Calculated properties

According to r2SCAN, KVO5Se (space group P21/c) has an electron self-trapping energy of 1.08 eV, a depth of the self-trapped electron's level of 2.32 eV and a depth of the level of an electron self-trapped on V of 2.32 eV.
According to r2SCAN, LiTiO(PO4) (space group Pnma) has an electron self-trapping energy of 0.80 eV, a depth of the self-trapped electron's level of 1.74 eV and a depth of the level of an electron self-trapped on Ti of 1.74 eV.
At the r2SCAN level, V2Ca3O8 (space group C2/c) shows an electron self-trapping energy of 0.87 eV, a depth of the self-trapped electron's level of 1.94 eV and a depth of the level of an electron self-trapped on V of 1.94 eV.
According to r2SCAN, NaVO2(OH)2 (space group Pbcn) has an electron self-trapping energy of 1.54 eV, a depth of the self-trapped electron's level of 2.74 eV and a depth of the level of an electron self-trapped on V of 2.74 eV.
According to r2SCAN, M'-TaYO4 (space group P2/c) has an electron self-trapping energy of 0.50 eV, a depth of the self-trapped electron's level of 1.39 eV and a depth of the level of an electron self-trapped on Ta of 1.39 eV.
At the r2SCAN level, NASICON-type LiTi2P3O12 shows an electron self-trapping energy of 0.70 eV, a depth of the self-trapped electron's level of 1.58 eV and a depth of the level of an electron self-trapped on Ti of 1.58 eV.